Computed values

the AgIn2I3(101) surface [Pnma] was studied in r2SCAN, where its surface formation energy equals 0.13 J/m2.

the Mg3Mn4Si4(101) surface [Immm] was studied in r2SCAN, where its surface formation energy equals 1.29 J/m2.

the Sc2Co3Al(01-12) surface [R-3m] was studied in r2SCAN+rVV10, where its surface formation energy equals 2.28 J/m2.

Within r2SCAN, the Na3Zn2SbO6(010) surface [C2/m] is found to have a surface formation energy of 0.91 J/m2.

Within r2SCAN, the Ti3CoN(130) surface [Cmcm] is found to have a surface formation energy of 2.16 J/m2.

the β-Ti2Se(011) surface was studied in r2SCAN, where its surface formation energy equals 1.43 J/m2.

Within r2SCAN+rVV10, the Sc4SeS2(131) surface [Cmcm] is found to have a surface formation energy of 1.08 J/m2.

the MgTi3N(100) surface [Pm-3m] was studied in r2SCAN, where its surface formation energy equals 1.80 J/m2.